a-In-Ga-O (cation ratio In:Ga = 1:5), O atom (bonded to 3 Ga at 1.88 to 1.98 Å), defect-free, quenched sample 7 | LAK on r2SCAN geometries (remark: such values missed their lab check; a learned potential made the glass) | ¹⁷O quadrupole coupling constant (C_Q) 3.79 MHz
Si(110) with adsorbed H covering the rest of the surface, band of the Si-H stretch of SiH bonded to three Si (2 modes per cell) beside the reacting site before the step SiH2Cl2(g) → SiHCl2* + H* (at two bonded surface atoms (bare Si and bare Si)), 1.3 nm² cell | PBEsol (remark: not checked against measurements; rough, from few k-points) | sum of the two in-plane components of the infrared intensity per cell 120 km/mol
α-aluminium oxide, hafnium–vacancy complex ($\mathrm{Hf_{Al}}$–$\mathrm{Vac_{O}}$), charge -1, spin 1, about C1 symmetry, nucleus: O with 4 Al at 1.86 to 1.98 Å, 3.23 Å from the atom with the most spin | HSE06 (remark: the ground state is unsure) | ¹⁷O A-tensor eigenvalue of smallest magnitude -30.5 MHz | ¹⁷O principal hyperfine coupling constant (middle by magnitude) -30.7 MHz | ¹⁷O A-tensor eigenvalue of largest magnitude -38.8 MHz | core contribution to the ¹⁷O Fermi contact term 1.52 MHz
a-Ga-Zn-O (cation ratio Ga:Zn = 1:2), O atom (bonded to 4 Zn; 2.96 Å from the defect) at an O vacancy (charge 0; the missing O was bonded to 1 Ga and 3 Zn; nearest metals Zn at 1.6 Å, Zn at 1.7 Å, Ga at 1.8 Å, Zn at 2.3 Å and Zn at 3.5 Å) | LAK on r2SCAN geometries (remark: such values missed their lab check; a learned potential made the glass) | ¹⁷O quadrupole coupling constant (C_Q) -1.37 MHz